Simulation summary

r2SCAN meta-GGA run on titanium-doped Zn₂SnO₄ (P₄₁₂₂) (Ti on 3.12% of Zn sites, 7.7 × 10²⁰ Ti atoms per cm³), periodic array of neutral dopants, site beside 6 O, at the undoped r2SCAN lattice, no spin-orbit coupling (remark: not checked against measurements) finished: Ti contribution to the conduction band minimum = 0.6 %, spin splitting at the bottom of the conduction band (E_minority − E_majority) = 0.008 eV